Compound, Case, Method, Remark, Result
silicon monovacancy near the interface of SiO2 with the (110) face of silicon, "6.7 Å into the Si from interface 1, at a site bonded to 4 Si", DFT (r2SCAN), one site in one model; the same calculation in HSE06 missed its lab check, "E(+1/0) − E_V, with E_V of Si 0.05 eV; E(0/-1) − E_V, with E_V of Si 0.48 eV"
an O vacancy near the interface of HfO2/SiO2 on Si(110), "2.2 Å into the amorphous SiO2 from interface 2, the first interface of SiO2 with HfO2, at a site bonded to 1 Hf + 1 Si", TASK, one site in one model; one charge is only metastable; the same calculation in HSE06 missed its lab check, "E(+2/+1) − E_V, with E_V of Si -1.27 eV; E(+1/0) − E_V, with E_V of Si -0.76 eV"
near-interfacial nitrogen vacancy in the Si3N4/Si(111) system, "2.2 Å into the amorphous Si3N4 from interface 2, at a site bonded to 3 Si", TASK, one site in one model; one charge is only metastable; the same calculation in HSE06 missed its lab check, "E(0/-1) − E_V, with E_V of Si -0.63 eV"